First-principles data

DFT (PBEsol) predicts that Co1 Os1 V2 (No. 123) has a net moment of 0.59 μB per atom. r2SCAN+D3(BJ) gives the Ge_{Al} defect (next to 8 Al and 4 Cu) in Al4 Cu1 (No. 139) (with 5% germanium) a density of states within about 0.4 eV of the Fermi level of 0.309 states/eV per atom. rVV10 predicts that the neutral Li_{i} defect in In4 S1 Se3 (No. 25) (pure-element reservoirs, 32-atom supercell) (remark: doubtful) has a defect formation energy of -0.89 eV. MS-B86bl gives the (11-20) surface plane of As2 Pt1 Rb4 (No. 166) (8.7 Å thick layer) a work function of 2.06 eV. HSE06+D3(BJ) gives the neutral N_{i} defect in Sb8 Te3 (No. 12) (in the antimony-rich limit, using a cell of 33 atoms) (remark: doubtful: it includes the strain energy of another functional's geometry) a defect formation energy of 2.62 eV. DD-RSH-CAM gives the Ba_{Rb} defect (4-fold site) in O2 Pd1 Rb2 (No. 36) (sublattice concentration 1/12) (remark: doubtful) a calculated widest gap near the Fermi level of 1.964 eV and a calculated gap between filled and empty levels of 1.964 eV. PET-MAD-S 1.6 (machine-learned potential) gives the (10-10) surface plane of Al1 Cu2 Ir1 Sc4 (No. 166) (6.6 Å thick layer) a surface energy of 1.67 J/m². BLYP predicts that Ca1 In8 La3 (No. 160) has a density of states within about 0.4 eV of the Fermi level of 0.646 states/eV per atom. DFT (r2SCAN) predicts that the Ti_{La} defect in pyrochlore lanthanum stannate (sublattice concentration 1/8) has a net spin moment of the cell of 1 μB and a largest spin moment on one atom of 0.735 μB. hybrid DFT (HSE06) gives the Sb_{Cd} defect in Ag1 Cd1 Cu1 S4 Si1 (No. 82) (sublattice concentration 1/4) a calculated gap between filled and empty levels of 0.000 eV. PET-OMat-S (machine-learned potential) predicts that Co1 Si2 Ti2 (No. 127) has a lowest optical phonon at the zone centre (negative if imaginary) of 120.4 cm⁻¹. DFT-LDA gives Sn substituting for Cd (6-fold site) in Au3Cd5 (C2/c) (1 in 20) (remark: doubtful) a density of states within about 0.4 eV of the Fermi level of 0.256 states/eV per atom. BEEF-vdW gives Bi2 In1 Sb1 Te6 (No. 44) a density of states within about 0.2 eV of the Fermi level of 0.559 states/eV per atom. DFT (r2SCAN) gives the (11-20) surface plane of WC-type hafnium monosulfide (6.7 Å thick layer) a surface energy of 1.95 J/m². vdW-DF-C09 gives the (10-10) surface plane of barium hafnium sulfide (No. 167) (4.1 Å thick layer) a calculated band gap of 2.55 eV. optPBE-vdW gives the (100) surface plane of Ge1 Si4 Sn1 (No. 119) (hydrogen-terminated film, 6.0 Å thick) a calculated band gap of 1.19 eV. SCAN gives Hf3 Si2 (No. 127) a density of states within about 0.4 eV of the Fermi level of 0.629 states/eV per atom. DD-RSH-CAM predicts that the Ga_{As} defect (3-fold site) in arsenic triselenide (No. 12) (sublattice concentration 1/12) has a calculated widest gap near the Fermi level of 1.129 eV and a calculated gap between filled and empty levels of 1.129 eV. Experiment gives undoped As2Se3 (amorphous) an optical gap of 1.8 eV (bulk glass). r2SCAN+rVV10 predicts that a two-dimensional crystal of Co1 I3 (No. 12) (3 monolayers) has an ionization potential of 5.73 eV. SOGGA gives Pd3 Zr1 (No. 139) a density of states within about 0.2 eV of the Fermi level of 0.391 states/eV per atom, a mean Fermi velocity of 4.641 10⁵ m/s, a shear modulus (Hill average) of 83.04 GPa, a Young's modulus (Hill average) of 218.5 GPa, an elastic constant C11 of 263.1 GPa and an elastic constant C12 of 164.3 GPa. HISS gives the (100) surface plane of Mo1 V1 (No. 59) (9.2 Å thick layer) (remark: doubtful: it includes the strain energy of another functional's geometry) a surface energy of 3.37 J/m². r2SCAN+rVV10 gives the neutral V_{Co} defect in Co2 Cu1 Nb1 (No. 225) (32-atom simulation cell) a density of states within about 0.4 eV of the Fermi level of 0.568 states/eV per atom. hybrid DFT (HSE06) gives Au4 Ga1 Sc2 Zn1 (No. 166) a density of states within about 0.2 eV of the Fermi level of 0.378 states/eV per atom. N12 predicts that the (001) surface of CuWO4 (P21/c) (7.9 Å film) (remark: not the ground state) has a net moment of 0.16 μB per atom. hybrid DFT (HSE06) predicts that the neutral Sc_{i} defect in Ac1 O6 Sc1 Te1 (No. 149) (27-atom simulation cell) has a calculated widest gap near the Fermi level of 1.598 eV, a calculated gap between filled and empty levels of 1.263 eV, a net spin moment of the cell of 0.995 μB and a largest spin moment on one atom of 0.236 μB. DFT (PBEsol) gives the neutral Al_{Ti} defect in Al2 Ru3 Ti1 (No. 123) (pure-element reservoirs, 24-atom supercell) a defect formation energy of 0.22 eV. PET-OMat-S (machine-learned potential) predicts that the Y_{Sc} defect (site 1 of 2) in Al3 Ga1 N6 Sc2 (No. 99) (sublattice concentration 1/8) has a substitution energy of 1.65 eV. SOGGA predicts that the (100) surface plane of Ac2 Mg1 O4 (No. 139) (3.9 Å thick layer) has a calculated band gap of 2.59 eV. hybrid DFT (HSE06) predicts that the (010) surface plane of In1 O4 W1 (No. 65) (10.5 Å thick layer) has a density of states within about 0.2 eV of the Fermi level of 0.365 states/eV per atom. DFT (PBEsol) gives Au3 In1 Pd3 Sb1 (No. 6) a mean distance from Pd to its 12 nearest neighbours of 2.884 Å and a mean distance from Au to its 12 nearest neighbours of 2.892 Å. DFT (r2SCAN) predicts that the Al_{Ga} defect in Ba2 Ga4 Pt5 (No. 69) (sublattice concentration 1/12) has a lattice constant a of 5.776 Å, a lattice constant b of 10.30 Å, a lattice constant c of 15.28 Å, a mean distance from the doped site to its 5 nearest neighbours of 2.524 Å and a change in volume per atom of 0.022 %. hybrid DFT (HSE06) gives the neutral V_{As} defect (site 1 of 4) in Al3 As2 Sb1 (No. 1) (24-atom simulation cell) a calculated gap between filled and empty levels of 0.000 eV.